First-principles data

Sc3Co2Ge7 (space group Cmmm, no. 65)
functional: DFT-r2SCAN
reflectivity for light of wavelength 450 nm: 57 %
reflectivity for light of wavelength 550 nm: 56 %
reflectivity for light of wavelength 633 nm: 58 %
reflectivity for light of wavelength 650 nm: 58 %

Cu14AlSi (space group Amm2, no. 38)
functional: DFT-r2SCAN
CIELAB lightness: 88
a*: -1
CIE b*: 9
CIELAB chroma C*: 9

Li15Ta16O48 (space group R3, no. 146)
functional: DFT-r2SCAN
net spin moment with SOC: 0.99 μB per formula unit

C8H15ClN4O3 (space group P-1, no. 2)
functional: r2SCAN+rVV10 shifted to the HSE06 gap
long-wavelength refractive index: 1.78
ion-clamped dielectric constant: 3.16
n at 589 nm: 1.86
birefringence Δn at long wavelengths: 0.480
birefringence Δn at 589 nm: 0.613
Abbe number (νd): 11

KZrF5·H2O (space group P21/c, no. 14)
functional: DFT-r2SCAN
3p-projected electron count per K site in the occupied bands: 6.0
band center ε_3p − E_VBM of occupied K states: -9.15 eV
4d-projected electron count per Zr site in the occupied bands: 1.5
band center ε_4d − E_VBM of occupied Zr states: -2.84 eV
2p-projected electron count per O site in the occupied bands: 5.0
band center ε_2p − E_VBM of occupied O states: -2.75 eV

NiFeTe2 (space group P-4m2, no. 115)
functional: r2SCAN+rVV10
shortest Fe–Te bond length: 2.55 angstrom
shortest Ni–Te bond length: 2.55 angstrom

Ba2AlF7 (space group C2/c, no. 15)
functional: DFT-r2SCAN
Al quadrupolar coupling magnitude: 3.18 MHz
highest NQR transition frequency for Al: 0.919 MHz

Sr3SnRuO7 (space group I4mm, no. 107)
functional: DFT-r2SCAN
Vzz(Sn): 2.45 ×10²¹ V/m²
EFG asymmetry (Sn): 0.00
Vzz(Ru): -4.67 ×10²¹ V/m²
EFG asymmetry (Ru): 0.00
Ru quadrupolar coupling magnitude: 51.9 MHz
highest NQR transition frequency for Ru: 15.6 MHz

Y2Cu2GeSi (space group P-6m2, no. 187)
functional: DFT-HSE06
calculated electronic band gap: 0.00 eV

Mg3Ir3Ga2 (space group Immm, no. 71)
functional: DFT-r2SCAN
5d-projected electron count per Ir site in the occupied bands: 8.5
EF-referenced center of mass of the occupied Ir 5d partial DOS: -2.36 eV
4s-projected electron count per Ga site in the occupied bands: 1.1
EF-referenced center of mass of the occupied Ga 4s partial DOS: -7.34 eV
4p-projected electron count per Ga site in the occupied bands: 2.4
EF-referenced center of mass of the occupied Ga 4p partial DOS: -4.32 eV

CaCo2CP (space group Cmcm, no. 63)
functional: DFT-r2SCAN
shear modulus G: 95.2 GPa
Young's modulus E: 238 GPa
Poisson's ratio (μ): 0.25
density: 5.35 g cm⁻³
incompressibility K: 157 GPa
universal elastic anisotropy index: 0.25

Fe(SO4)2 (space group R3, no. 146)
functional: r2SCAN+U
Bader partial charge averaged over Fe sites: 2.09 e
Bader partial charge averaged over S sites: 4.12 e
Bader partial charge averaged over O sites: -1.29 e